First-principles data

BrCsF₆ (R3̄m), under biaxial strain of +2.25% in the (112̄0) plane, other dimensions fixed by DFT (LDA) -> energy relative to the unstrained cell 2.767 meV/atom, mean in-plane stress, positive in tension 1.125 GPa
C₄HfNb₂Ta (P2/m) by PET-OMat-S (machine-learned potential) -> lowest optical phonon at the zone centre (negative if imaginary) 94.55 cm⁻¹
CrSe₂ (Pa3̄), lattice parameters set to CrS₂ values by TM -> net magnetic moment 0.7 μB/atom
BaGe₂RhSi (Fmm2) by LAK (remark: doubtful: it includes the strain energy of another functional's geometry) -> energy of mixing from BaRhGe3 and BaRhSi3 in the I4mm structure 25.15 meV/atom
GaGePt (F4̄3m) by DFT-PBEsol -> density of states within about 0.2 eV of the Fermi level 0.331 states/eV per atom, mean Fermi velocity 9.177 10⁵ m/s, shear modulus (Hill average) 25.12 GPa, Young's modulus (Hill average) 70.83 GPa, elastic constant C11 157.1 GPa, elastic constant C12 118.0 GPa
L10 AuCu, +2% [110] uniaxial strain by DFT-r2SCAN -> density of states within about 0.2 eV of the Fermi level 0.285 states/eV per atom, mean Fermi velocity 10.60 10⁵ m/s, energy relative to the unstrained cell 0.228 meV/atom, uniaxial stress, positive in tension -0.748 GPa
Pb₄S₅Sr (Immm) by DFT-HSE06 -> computed band gap 1.5 eV
Au₇Cu (Fm3̄m) by PET-OMat-S (machine-learned potential) -> volume 17 Å³/atom
LaLiS₂ (R3̄m) by PBEsol+D3 -> formation energy -2.0 eV/atom
CaF₆Sn (P312) by PBEsol+D3(BJ) -> volume 15 Å³/atom
Bi₂CaO₆ (P3̄1m), biaxially strained by +1% in the (0001) plane by MACE-MPA-0 (machine-learned potential) -> volume 16 Å³/atom
CaAgSeBr (R-3m) by rVV10 -> elastic constant C13 19.56 GPa, elastic constant C33 35.45 GPa, elastic constant C44 12.60 GPa, Poisson's ratio (Hill average) 0.304